At the GGA-PBEsol level, IrCo2Al4 (R-3m) shows a density of states N(E) averaged over approximately E_F ± 0.4 eV of 0.582 states/eV per atom. At the MS-PBEl level, Au_Cu in SrCu2O3 (Cmmm) (1 in every 12 substituted) shows a density of states N(E) averaged over approximately E_F ± 0.4 eV of 0.292 states/eV per atom. According to HSE, Ni2Cu2Al3 (I4mm) has a density of states N(E) averaged over approximately E_F ± 0.4 eV of 0.250 states/eV per atom. At the r²SCAN+SOC level, O substituting for N (site 1 of 4) in Zr3Ti5N8 (R-3m) (12.5% O) shows a density of states N(E) averaged over approximately E_F ± 0.4 eV of 0.401 states/eV per atom. According to r²SCAN+rVV10, Pd_Cu (next to 6 Al and 6 Cu) in Ag2Cu2Al3 (R3m) (1 in every 8 substituted) has a density of states N(E) averaged over approximately E_F ± 0.4 eV of 0.270 states/eV per atom. At the SOGGA level, S_C (site 2 of 3) in Zr8C5N3 (R-3m) (1 in every 10 substituted) shows a density of states N(E) averaged over approximately E_F ± 0.4 eV of 0.269 states/eV per atom. According to HSEsol, Zn_Al (10-fold site) in δ-FeAl3Si2 (Pbcn) (1 in every 12 substituted) has a density of states N(E) averaged over approximately E_F ± 0.4 eV of 0.210 states/eV per atom. According to HSE, W8Mo (I4/mmm) has a density of states N(E) averaged over approximately E_F ± 0.4 eV of 0.378 states/eV per atom. According to r²SCAN+rVV10, As_Si in CrMnIrSi (F-43m) (1 in every 8 substituted) has a density of states N(E) averaged over approximately E_F ± 0.4 eV of 0.464 states/eV per atom, a spin polarisation of the electronic states near the Fermi level of 33.42 %, a total spin moment m_s of the cell of 64.72 Bohr magnetons and a maximum spin magnetic moment on a single atom of 3.976 Bohr magnetons. At the HSE level, Cr substituting for Nb in Ta2NbWC3 (R3m) (1 in 4) shows a density of states N(E) averaged over approximately E_F ± 0.4 eV of 0.296 states/eV per atom, a spin polarisation of the electronic states near the Fermi level of 3.03 %, a total spin moment m_s of the cell of 2.128 Bohr magnetons and a maximum spin magnetic moment on a single atom of 2.490 Bohr magnetons. According to HSE, neutral Ir_Ta in ZrTa2Ir9 (P4/mmm) (cell size N_atoms = 24) has a density of states N(E) averaged over approximately E_F ± 0.4 eV of 0.455 states/eV per atom. At the r²SCAN level, neutral V_Au (site 3 of 3) in Ba2Au4Ga3Sn (P-4m2) (cell size N_atoms = 30) shows a density of states N(E) averaged over approximately E_F ± 0.4 eV of 0.483 states/eV per atom.